Computed values

Calculations on HfV3O8 [C2/m] with r2SCAN meta-GGA yield a ⟨d_NN⟩ (V site, 6-fold coordination) of 1.934 Å.